compound	symmetry	system	method	remark	bulk modulus B [GPa]	experiment
C15 TaCo2	Fd-3m	-	PBEsol	-	272	-
AlAs₃In₃N	P3m1, #156	-	PBEsol	-	68	-
CoIn₃Ni₂	P3̄m1, #164	-	r2SCAN	-	126	-
Pt₃Sb₂Zn	Cmcm, #63	-	MACE-MPA-0 (machine-learned potential)	-	107	-
Sc2FeAl4Ge2	I4/mmm	-	PBEsol	-	102	-
MoPd₄	I4/m, #87	-	MEAM (force field)	-	214	-
Cl₆CoTi	R3̄, #148	-	SevenNet-l3i5 (machine-learned potential)	-	18	-
Al₃CoRu₂	P4/mmm, #123	-	PBEsol	-	209	-
BeHg₃S₂Se₂	R3m, #160	-	PET-MAD-S 1.6+D3(BJ) (machine-learned potential)	-	57	-
BaPb₂Se₄Sr	P2/m, #10	-	PBEsol	-	48	-
La₂N₃OTa	Immm, #71	-	PBEsol	-	191	-
In₃S₂Te₂	C2/m, #12	-	MACE-MPA-0 (machine-learned potential)	-	39	-
TaW6Al	P4/mmm	-	EAM (force field)	-	233	-
Co₃Fe₄Pt₂	Imm2, #44	-	PET-OMat-S (machine-learned potential)	-	141	-
Ag₅Cu	P4/mmm, #123	-	AM05	-	119	-
Nb₂Sn	I4/mmm, #139	-	PBEsol	-	166	-
CuFeO₃	R3̄, #148	-	PBEsol	-	189	-
Heusler GaNi₂Ti	-	-	PBEsol	-	185	-
CaLu2O4	Fd-3m	-	PBEsol	-	128	-
Ba₄FSbTe₂	I4/mmm, #139	-	PET-MAD-S 1.6+D3(BJ) (machine-learned potential)	-	28	-
PdV₅	C2/m, #12	-	MEAM (force field)	doubtful: it relaxed to a cell whose proportions differ from the given one's by over 8%	175	-
Cu6Si	R-3m	-	r2SCAN	-	164	-
Ru2RhNiAl4	P4mm	-	r2SCAN	-	205	-
AsCaCd	C2/m, #12	-	HSE06	-	48	-
Al₂TiW₂	P4/mbm, #127	-	r2SCAN	-	193	-
CrFe₃Te₄	P4̄3m, #215	-	MACE-MPA-0 (machine-learned potential)	-	10	-
BiTaTi₂Zr₄	Amm2, #38	-	PBEsol	-	112	-
Mg3HgTeSe3	Ima2	-	PET-OMat-S (machine-learned potential)	-	41	-
Ag₅Ni₄	I4/mmm, #139	with the lattice vectors of Ni₄Cu₅	PBEsol	-	486	-
simple cubic antimony	-	-	rev-vdW-DF2	-	51	Sb (R-3m): bulk modulus = 38.3 GPa (298 K)
Al₅Cu₂Ta	I4/mmm, #139	at 6 GPa	PBEsol	-	155	-
Ag₂Sn₃Sr	P6/mmm, #191	-	r2SCAN	-	54	-